Calculated properties

When CH<sub>3</sub>Br/MoSi<sub>2</sub>(110) (tetragonal phase, Mo/Si-terminated) is calculated with rev-vdW-DF2 (remark: this method missed its lab check on binding energies), the free energy of adsorption with harmonic vibrational contributions at 200 °C and 10 Pa is 0.28 eV, the free energy of adsorption with harmonic vibrational contributions at 300 °C and 10 Pa is 0.50 eV and the free energy of adsorption with harmonic vibrational contributions at 400 °C and 10 Pa is 0.72 eV.

We ran HSE06 on r²SCAN+rVV10 geometries on antipolar orthorhombic (Pbca) HfO2 with Si on 6.25% of the cation sites and Ce on 6.25% of the cation sites (stress-free, one quasi-random Hf28Si2Ce2O64 cell) (remark: not checked against measurements) and found that its total energy relative to the ferroelectric orthorhombic phase (Pca21) is 24.0 meV per formula unit.

When one HF molecule in amorphous GeS2 (at one cell's lowest site, centred 3.04 Å from the nearest atom of the undisturbed glass, closest contacts H to S 2.14 Å and H to Ge 3.05 Å) is calculated with rev-vdW-DF2 on r²SCAN+rVV10 geometries (remark: not checked against measurements; a learned potential made the glass), the E<sub>sol</sub> (vs. free gas, < 0 if bound) is -0.41 eV.

When one Re atom on free-standing monolayer 1H-MoSe2 with two neighbouring empty Se columns is calculated with rev-vdW-DF2 on r²SCAN+rVV10 geometries (remark: not checked against measurements; the saddle is unconfirmed; leaving the opening costs more), the energy barrier for passing through the monolayer from the landing site is 0.63 eV.

When the rearranged, fluorinated (-111) surface of monoclinic HfO<sub>2</sub> with fluorine on it, after adsorbing 3.1 molecules of HF per square nanometer (periodic surface cell, 1.31 nm² in area) is calculated with r²SCAN+rVV10 (remark: a rebuilt layer, which a real surface needn't reach), the N<sub>broken</sub> (back bonds, per cell) is 9.

When As on Ge's site at the 90° Shockley partial in Ge in Fd-3m (Burgers vector 1/6⟨112⟩, line along ⟨110⟩, glide plane (111), core structure: glide set, with the single-period reconstruction, one defect per 16.1 Å of line) is calculated with HSE06 on r²SCAN geometries (remark: the same calculation in r2SCAN missed its lab check in Si; an electronic state is unsure), the defect–dislocation binding energy at E<sub>F</sub> = E<sub>V</sub> + 0.04 eV, positive for attraction is 0.24 eV and the defect–dislocation binding energy at E<sub>F</sub> = E<sub>V</sub> + 0.61 eV, positive for attraction is 0.90 eV.

We ran PBEsol on r²SCAN geometries on In on the Ru site in ruthenium monosilicide in Pm-3m, #221 (chemical potentials bounded by the elemental phases or spontaneous vacancy formation, competing compounds not considered) (remark: not checked against measurements; may not be converged with the cell's size) and found that its heat of solution of bulk indium at the Ru-rich limit is 4.72 eV and its heat of solution of bulk indium at the Si-rich limit is 3.80 eV.

We ran HSE06 on r²SCAN geometries on an O atom (bonded to 4 In; 3.09 Å from the defect) at interstitial H (charge -1; as a hydroxyl; nearest metals In at 2.6 Å, In at 2.7 Å, In at 3.2 Å, In at 3.2 Å and In at 3.4 Å) in In-Zn-O in the amorphous phase (In:Zn at. ratio 1:1) (remark: such values missed their lab check; a learned potential made the glass; it may ionize in a larger cell; metals trap two of the electrons, and in HSE06 such forms are almost never as stable as charge +1) and found that its C_Q(¹⁷O) is 2.68 MHz.

When an ordered monolayer of the alcohol C10H5F17O (R-OH → RO* + ½ H2, R = 1H,1H,2H,2H-perfluorodecyl) on bare Rh(111) (2.3 molecules per nm², 1 per cell) is calculated with rev-vdW-DF2, the no. of gauche bonds in tails is 0 per cell, the number of adsorbate–surface bonds averaged over the molecules is 3 per molecule and the average O(molecule)–Rh(surface) bond distance is 2.14 Å.

We ran r²SCAN+rVV10 on a Ni monomer at a close-packed step on Cu(100) and found that its adatom energy at the step bottom relative to the terrace is -0.506 eV.

When an extra Hf atom in amorphous MoN (relaxed from the largest voids, mean over sites) is calculated with r2SCAN meta-GGA (remark: this method missed its lab check; a learned potential made the glass; single hops understate the barrier to diffusion), the lowest single-hop migration barrier is 1.78 eV and the transition-state solution energy for the easiest hop, relative to bulk hafnium is -0.43 eV.

When the reaction AlCl3* → AlCl2* + Cl* on Al-terminated θ-CuAl2(001) precovered with 6.8 I per nm² (1.46 nm² cell) is calculated with rev-vdW-DF2 (remark: the saddle has no imaginary mode on a rigid slab; the surface itself rearranges; the layer rearranges into a higher form than its reference, and a lower one may exist), the aluminum-chlorine distance in the activated complex (bond being broken) is 2.94 Å, the q<sub>Bader</sub>(ads) at the TS is -0.63 e and the ZPE difference between transition state and initial state is -0.01 eV.

We ran DFT (PBEsol) on S at the Ru(0001)/Ta-terminated WC-type TaN(0001) coincidence interface (areal solute density 1/1.01 nm⁻², commensurate 16:13 surface cells, θ = 13.9°, ε(TaN) = 2.2%, 2.2%) (remark: the same calculation in r2SCAN missed its lab check; an idealized interface, with no sites tried inside the TaN; the conductor would break within itself first) and found that its change in ideal work of separation per segregant atom, Rice-Wang thermodynamic model, segregant on the TaN fracture surface (negative if embrittling) is -3.95 eV.

We ran r2SCAN meta-GGA on an In atom (bonded to 5 O at 2.08 to 2.37 Å) in amorphous In-Ga-Zn oxide (In:Ga:Zn = 3:2:1) (defect-free, quenched sample 7) (remark: such values missed their lab check, which had only other elements; a learned potential made the glass) and found that its C_Q(¹¹⁵In) is 275 MHz and its η<sub>Q</sub> is 0.82.

When one additional Cl atom incorporated in an amorphous W<sub>4</sub>N matrix (averaged over the simulated samples) is calculated with r²SCAN on a learned potential's geometries (remark: a learned potential made the glass; too high, as those sites weren't relaxed in DFT), the median excess energy of the other sites over the most stable one is 3.50 eV.

We ran transition-state theory with Eckart tunneling on PBE0-D3(BJ)//ωB97X-D3(BJ) on the gas-phase insertion HfF4 + SiF2 → Hf(SiF3)F3 (remark: the same calculation in ωB97M-V missed its lab check on rates; a lower saddle may exist; part of the path wasn't followed, so the barrier may be higher; a far lower saddle may exist; overstated, as the saddle lies below the reactants; may be far slower at low pressure; another path may be far faster) and found that its log₁₀ of the second-order rate constant (cm³ molecule⁻¹ s⁻¹) in the infinite-pressure limit at 100 °C is -12.8, its log₁₀ of the second-order rate constant (cm³ molecule⁻¹ s⁻¹) in the infinite-pressure limit at 200 °C is -12.9, its log₁₀ of the second-order rate constant (cm³ molecule⁻¹ s⁻¹) in the infinite-pressure limit at 300 °C is -13.0 and its log₁₀ of the second-order rate constant (cm³ molecule⁻¹ s⁻¹) in the infinite-pressure limit at 400 °C is -13.0.

We ran r²SCAN-D4/SMD//B3LYP-D4 on the breaking of the Ti-O bond in a cluster model of TiO<sub>2</sub>, Ti(OH)<sub>3</sub>-OTi(OH)<sub>3</sub>, on reaction with HF in the aqueous phase (3 additional explicit water molecules, 1 M etchant, pathway in which the metal first binds the incoming group) (remark: this method missed its lab check; the change with temperature is unreliable; the metal has fewer neighbors than in many solids, so may react far more easily than its film; the metal may hold too few waters; ωB97M-V's barriers on metals are below measured ones; forms with a further bridge, which can be much lower, were left out) and found that its log10 of the per-bond transition state theory rate in s⁻¹ at 80 °C in 1 M etchant is 4.7.

We ran LDA on r²SCAN+rVV10 geometries on an unsupported 6-cation-layer ZrO<sub>2</sub> (001) slab cleaved from the antipolar Pbca phase (hkl for a 10.1 × 5.3 × 5.1 Å cell, adsorbate-free, 2 Zr → Y substitution + 1 O vacancy per 53 Å² cell, Y in cation layer 1 from the surface) (remark: not checked against measurements; includes a lasting rearrangement of the host) and found that its dopant formation energy with bixbyite Y<sub>2</sub>O<sub>3</sub> as source and monoclinic ZrO<sub>2</sub> as sink is -0.288 eV per Y and its doping-induced change in the vacuum level difference (dopant-side surface minus opposite surface) is -0.02 eV.

We ran rev-vdW-DF2 on Ru(CH3C(O)CHC(CH2)O)(acac)2 adsorbed on Al/Ru-terminated RuAl(110) (acac: acetylacetonate) and found that its shortest bond between an Ru atom of the adsorbate and an Ru atom of the surface is 2.58 Å, its nearest-neighbour Ru_ads–Al_surf distance is 2.83 Å, its nearest-neighbour C_ads–Ru_surf distance is 2.21 Å, its nearest-neighbour O_ads–Al_surf distance is 1.92 Å, its nearest-neighbour O_ads–Ru_surf distance is 2.05 Å and its max. C-C bond length (adsorbate) is 1.52 Å.

When Mn on the N site in Ti<sub>2</sub>CN in I4<sub>1</sub>/amd, #141 (alloy with ordered site occupancies) is calculated with r2SCAN meta-GGA, the partial charge on manganese from Bader analysis is -0.38 e, the Mn site moment, m(Mn) is 1.35 Bohr magnetons, the V<sub>rel</sub> is 11.7 Å³, the closest Mn-Ti contact is 2.10 Å, the closest Mn-C contact is 2.18 Å and the closest Mn-N contact is 2.22 Å.

When a Zn atom (bonded to 4 O; 3.63 Å from the defect) at an O vacancy holding one H (charge +1; as H on metal; the missing O was bonded to 4 Zn; nearest metals Zn at 2.0 Å, Zn at 2.0 Å, Zn at 2.9 Å, Zn at 2.9 Å and Zn at 3.3 Å) in amorphous oxide with a metal composition of In:Ga:Zn = 1:3:6 is calculated with HSE06 on r²SCAN geometries (remark: such values missed their lab check; a learned potential made the glass), the C_Q (e²qQ/h) of ⁶⁷Zn is -25.4 MHz.

We ran harmonic transition-state theory on r²SCAN+rVV10//rev-vdW-DF2 on the reaction Al(CH3)* → Al* + CH3* on Al/Rh-terminated RhAl(110) precovered with 4.0 Cl per nm² (slab area 1.01 × 10⁻¹⁴ cm² per cell) (remark: the same calculation in rev-vdW-DF2 missed its lab check on clean surfaces' barriers; the layer rearranges into a higher form than its reference, and a lower one may exist; an adsorbed state may be short-lived; the barrier may be too high, as the path starts above the reactants' lowest state) and found that its log10 k<sub>b</sub> (s⁻¹ per site, unit coverages) at 300 °C is 10.1.

When the reaction O-H* + Si(NCO)4 → O-Si(NCO)3* + HNCO (first ligand exchange) on hydroxylated Al<sub>2</sub>O<sub>3</sub>(0001) of the α phase, with 15.3 bridging OH groups per nm² (simulation box cross-sectional area: 1.37 nm2) is calculated with r²SCAN+rVV10 (remark: not checked against measurements), the adsorption energy prior to reaction (negative values indicate binding) is -0.99 eV, the energy of reaction ΔE<sub>r</sub> (reactants and products both separated) is -0.67 eV, the reaction energy ΔE at the best site sampled, with reactants and products at infinite separation is -1.14 eV, the ΔE (separated reactants → adsorbed products, before desorption) is -1.36 eV and the desorption energy of the gas-phase product is 0.69 eV.

When the gas-phase dissociation BCl2(OPh) → BCl(OPh) + Cl is calculated with CCSD(T)//ωB97X-D3(BJ) (remark: not checked against measurements), the bond dissociation energy D_0 is 5.13 eV.

When Si-Si oxidation in the SiHF<sub>2</sub>-SiH<sub>3</sub> silicon cluster model by H<sub>2</sub>SO<sub>5</sub>(aq) (multi-step oxidation pathway, 3 extra explicit waters, 1 mol L⁻¹ pre-associated etchant) is calculated with ωB97M-V/SMD//B3LYP-D4 (remark: this method missed its lab check), the gas-phase electronic component of the free-energy barrier at 25 °C is 83.9 kJ mol⁻¹, the continuum solvation contribution to the Gibbs energy of activation at 25 °C is -70.6 kJ mol⁻¹, the zero-point vibrational energy (ZPVE) contribution to the Gibbs energy of activation at 25 °C is 3.3 kJ mol⁻¹, the thermal enthalpy contribution to the Gibbs free energy of activation at 25 °C is -0.8 kJ mol⁻¹ and the -TΔS term in the Gibbs free energy barrier at 25 °C is 54.0 kJ mol⁻¹.

We ran DD-RSH-CAM on Te on the P site in gallium(III) phosphide (remark: this method missed its lab check) and found that its most positive thermodynamically stable charge state is 1 e and its minimum stable charge state is 0.00 e.

We ran r²SCAN on HSE06 geometries on Hf on the Y site paired with H at an interstitial site in cubic yttria in Ia-3, #206 (S = 1/2 center of charge +1 and roughly C1 symmetry, on the Y site coordinated by 6 O at 2.28 Å on average) (remark: this charge is never the stable one) and found that its integrated spin density summed over all H sites is 0.58 electrons, its integrated spin density summed over all Hf sites is 0.00 electrons, its integrated spin density summed over all O sites is 0.42 electrons and its integrated spin density summed over all Y sites is 0.00 electrons.

We ran HSE06 ΔSCF on r²SCAN geometries on the metal atom (of those within 4 Å) whose 1s level changes most at an O vacancy (charge +2) in low-density a-InGaZnO<sub>4</sub> model with ρ = 4.75 g·cm⁻³ (remark: not checked against measurements; a learned potential made the glass; without the cell's charged background, about 0.2 eV higher per unit of positive charge; some sites include a lasting rearrangement of the glass) and found that its ΔE<sub>B</sub>(Zn 2p) relative to the Zn average in the defect-free film (mean of 14 sites where the atom is Zn) is 0.64 eV, its min. ΔBE(Zn 2p) (14 Zn sites, vs. mean Zn BE of the defect-free film) is -0.08 eV and its maximum ΔE<sub>B</sub>(Zn 2p) over 14 Zn-occupied sites, referenced to the mean for Zn in the defect-free film is 1.71 eV.

We ran RPBE ΔSCF on r²SCAN+rVV10 geometries on a surface Mo atom (bonded to 10 Mo, and to Cl of the adsorbate; level with the adsorbate-free surface's top heavy atom; one of 9 alike) beside reacted GeCl4 (split into Ge (on Mo) and 4 × Cl (on Mo)) on uncovered (110) face of molybdenum (areal coverage of 0.89 per square nanometer) (remark: its lab check passed, but had no case like this; other products may be lower) and found that its binding energy of the Mo 3d5/2 photoemission line (zero at the Fermi level, calibrated using one measured line) is 227.69 eV and its molybdenum 3d5/2 core-electron binding energy shift (ΔCEBE) from the same level in the substrate is -0.21 eV.

When Cl on the As site in gallium(III) arsenide (net spin moment: 0 μB for charge +2, 1 μB for charge +1) is calculated with HISS (remark: one charge is never the lowest (negative U); such values missed their lab check), the relaxation energy in charge state +2, from the equilibrium geometry of charge state +1 is 0.57 eV, the Huang–Rhys factor for lattice relaxation after the charge-state change +1 → +2, evaluated in charge state +2 is 37, the ħΩ (charge +2, +2/+1 configuration coordinate) is 15 meV, the relaxation energy in charge state +1, from the equilibrium geometry of charge state +2 is 0.18 eV, the Huang–Rhys factor for lattice relaxation after the charge-state change +2 → +1, evaluated in charge state +1 is 12 and the ħΩ (charge +1, +2/+1 configuration coordinate) is 14 meV.

When the band of the wag of NH2 bonded to Hf and Si (mixed with the twist of NH2 bonded to Hf and Si; one mode per cell) at the reacting site after the step N-H* + HfCl4 → N-HfCl3* + HCl on (10-10) face of beta-Si<sub>3</sub>N<sub>4</sub> carrying 4.5 NH<sub>2</sub> sites and 4.5 NH sites per nm² (computational cell 1.3 nm² in area) is calculated with r²SCAN+rVV10 (remark: not checked against measurements; the product may have lower forms), the infrared intensity I<sub>⊥</sub> (per cell, field perpendicular to the surface plane) is 31 km/mol.

When Ir on the Ge site in rutile germania is calculated with DD-RSH-CAM, the minimum stable charge state is -1 e.